trigonal NiPtSi in P3m1, No. 156, +1.2% uniaxial strain along [1-100] by r2SCAN+SOC -> mean atomic volume 13 A^3/atom
NbNiSn in F-43m, at 4.5 GPa by DFT-LDA -> mean atomic volume 17 A^3/atom
tetragonal CsLi2O4V in I-42m, No. 121 by PET-MAD-S 1.6 (machine-learned potential) -> mean atomic volume 15 A^3/atom
trigonal Br6PbRbTl in P312, No. 149, +0.75% biaxial strain in the (11-20) plane by DFT (r2SCAN) -> mean atomic volume 41 A^3/atom
tetragonal ordered Sr0.5Ca0.5O in I41/amd, No. 141 by MACE-MPA-0 (machine-learned potential) -> mean atomic volume 16 A^3/atom
orthorhombic CaO2 in Cmcm, No. 63, +1.5% biaxial strain in the (001) plane by hybrid DFT (HSE06) -> mean atomic volume 15 A^3/atom
trigonal ordered Mg0.5Zn0.5O in P-3m1, No. 164, at 5 GPa by rigid-ion Morse (force field) -> mean atomic volume 9 A^3/atom
triclinic Hg2MnS2Se2Zn in P1, No. 1 by MACE-MPA-0 (machine-learned potential) -> mean atomic volume 26 A^3/atom